DFT results

Crystal, Symmetry, Method, ε_s
CsUO2(NO3)3, R-3c, DFT-r2SCAN, 4